DFT results

Cs2U2O7 in C2/m, neutral O interstitial, 33-atom cell | DD-r2SCANH | theoretical widest gap near the Fermi level: 4.396 eV | theoretical gap between filled and empty levels: 4.396 eV
RhRuZrHf in F-43m | DFT-r2SCAN | lattice constant a: 6.508 Å
ordered Sn₀.₅Ge₂Si₀.₅N₄ in F-43m | DFT-PBEsol | theoretical widest gap near the Fermi level: 1.980 eV | theoretical gap between filled and empty levels: 1.980 eV
Ni₂PtCo₂ in I4/mmm | DFT-r2SCAN | volume: 11.7 Å³ per atom
PbMgKCs in P2₁/m, substitutional Rb impurity at the Cs site (Rb_Cs), 12.5% Rb substitution | DFT-HSE06 | lattice constant a: 7.190 Å | lattice constant b: 6.700 Å | lattice constant c: 7.689 Å | mean distance from the doped site to its 15 nearest neighbours: 4.287 Å | change in volume per atom: -0.483 %
Ga7P4As3 in Cm, S substituting for As (site 2 of 3), 1 in 9 | r2SCAN+rVV10 (remark: doubtful) | substitution energy: 0.45 eV
Sc₃CaLi₄ in Cmmm | DFT-HSE06 | volume: 23.4 Å³ per atom
CdI2-type silicon disulfide, substitutional Li impurity at the Si site (Li_Si), 1/9 substitution | PET-MAD-S 1.6+D3(BJ) (machine-learned potential) | substitution energy: 2.57 eV